Calculated properties

At the GGA-PBEsol level, the band of the symmetric Si-C stretch of CH3 bonded to Si (mixed with the motion of the slab's own bonds; one mode per cell) at the reacting site after the step O-H* + SiMe3(OEt) → O-SiMe3* + EtOH on amorphous SiO2 with 4.1 OH per nm² (1.5 nm² cell) (remark: one small patch, and a learned potential made the glass; the product may have lower forms) shows a mean bond distance of the stretching bonds of 1.861 Å. According to GGA-PBEsol, the band of the Al-N stretch of N bonded to Al and two C (mixed with the motion of the slab's own bonds; one mode per cell) at the reacting site after the step SiMe3(NMe2) → SiMe3* + NMe2* on bare α-Al₂O₃(0001) slab (A_cell = 1.4 nm²) (remark: the product may have lower forms) has a mean bond distance of the stretching bonds of 1.821 Å. According to r²SCAN+rVV10, the band of the antisymmetric C-H stretch of CH3 bonded to Si (6 modes per cell) at the reacting site after the step SiMe3Cl → SiMe3* + Cl* on p(2×2) buckled-dimer reconstruction of clean Si(100) (A_cell = 1.2 nm²) (remark: the product may have lower forms) has a mean bond distance of the stretching bonds of 1.094 Å and a Cartesian IFC between the bonded atoms in the bond direction of 30.0 eV/Å². At the GGA-PBEsol level, the band of the antisymmetric Si-N stretch of NH bonded to two Si (mixed with the bend of NH bonded to two Si; one mode per cell) at the reacting site after the step N-H* + Hf(NMe2)4 → N-Hf(NMe2)3* + HNMe2 on β-Si₃N₄(0001) surface terminated with 6.0 NH₂ and 6.0 NH per nm² (A_cell = 1.5 nm²) (remark: the product may have lower forms) shows a mean bond distance of the stretching bonds of 1.714 Å. According to rev-vdW-DF2, the band of the antisymmetric Hf-O stretch of O bonded to two Hf (mixed with the skeletal bend at Hf bonded to seven O; one mode per cell) at the reacting site before the step (O)2HfCl2* + H2O → (O)2HfCl(OH)* + HCl (earlier: HfCl4 binds at O-H and loses Cl as HCl, then the grafted group loses Cl as HCl to another O-H) on hydroxyl-terminated monoclinic HfO₂(-111) with 2.3 terminal and 2.3 bridged OH per nm² (A_cell = 1.3 nm²) has a mean bond distance of the stretching bonds of 1.926 Å. According to GGA-PBEsol, the band of the antisymmetric Al-N stretch of NH bonded to three Al (mixed with the skeletal bend at NH bonded to three Al; skeletal bend at Al bonded to F and three N; 7 modes per cell) on AlN(10-10), with one F on each top Al and one H on each top N (A_cell = 0.9 nm²) has a mean bond distance of the stretching bonds of 1.892 Å. At the GGA-PBEsol level, the band of the Ge-O stretch of OH bonded to Ge (one mode per cell) at the reacting site before the step O-H* + MoO2Cl2 → O-MoO2Cl* + HCl on Ge(100)-2×1 saturated with one OH and one H per dimer (OH groups aligned on one side of the row) (A_cell = 1.3 nm²) shows a mean bond distance of the stretching bonds of 1.805 Å. At the GGA-PBEsol level, the band of the symmetric C-H stretch of CH3 bonded to Si (3 modes per cell) at the reacting site after the step O-H* + SiMe3(NMe2) → O-SiMe3* + HNMe2 on hydroxylated MgO(111), with 13.1 bridging OH per nm² (A_cell = 0.9 nm²) (remark: the product may have lower forms) shows a mean bond distance of the stretching bonds of 1.105 Å.